intermetallic Mg4Ag2Zn (#166) | r2SCAN | resistivity times mean free path along worst axis: 13.9 ×10⁻¹⁶ Ω m²
intermetallic Sc4MgPdAl2 (#166) | r2SCAN | resistivity times mean free path along worst axis: 27.3 ×10⁻¹⁶ Ω m²
calcium copper germanide (Ca6Cu3Ge5) (#8) | r2SCAN | resistivity times mean free path along worst axis: 239 ×10⁻¹⁶ Ω m²
intermetallic Nb3Fe8Rh (#156) | r2SCAN | resistivity times mean free path along worst axis: 23.8 ×10⁻¹⁶ Ω m² | spin polarisation of current: 6 %
intermetallic Zr3Ru2IrGa3 (#189) | r2SCAN | resistivity times mean free path along worst axis: 20.9 ×10⁻¹⁶ Ω m²
intermetallic Cu3Au8Al2 (#12) | r2SCAN | resistivity times mean free path along worst axis: 18.7 ×10⁻¹⁶ Ω m²
hafnium titanium indium nitride (HfTi2InN) (#123) | r2SCAN | resistivity times mean free path along worst axis: 35.2 ×10⁻¹⁶ Ω m²
LaAlSi2 (Pnma) | r2SCAN | resistivity times mean free path along worst axis: 37.8 ×10⁻¹⁶ Ω m²
intermetallic ScHf2Ga9 (#123) | r2SCAN | resistivity times mean free path along worst axis: 12.9 ×10⁻¹⁶ Ω m²
intermetallic La4Rh2Au (#122) | r2SCAN | resistivity times mean free path along worst axis: 33.7 ×10⁻¹⁶ Ω m²
intermetallic Au3InSn (#11) | r2SCAN | resistivity times mean free path along worst axis: 13.0 ×10⁻¹⁶ Ω m²
Ti5MoMn6 (Immm) | r2SCAN | resistivity times mean free path along worst axis: 11.4 ×10⁻¹⁶ Ω m² | spin polarisation of current: -28 %
intermetallic La3Mg2Au3In (#38) | r2SCAN | resistivity times mean free path along worst axis: 37.9 ×10⁻¹⁶ Ω m²
intermetallic In3Sn2 (#71) | r2SCAN | resistivity times mean free path along worst axis: 8.53 ×10⁻¹⁶ Ω m²
intermetallic Y6Ir5Ag (#71) | r2SCAN | resistivity times mean free path along worst axis: 23.9 ×10⁻¹⁶ Ω m²
intermetallic Ca3Pd7Au2 (#166) | r2SCAN | resistivity times mean free path along worst axis: 22.1 ×10⁻¹⁶ Ω m²